Calculated properties

MgCd₂Se₃ (magnesium cadmium selenide) in P3m1, no. 156, P3m1 chemical order, 17% hetero-pairs; PBEsol (remark: doubtful: it includes the strain energy of another functional's geometry); formation energy per atom -0.75 eV per atom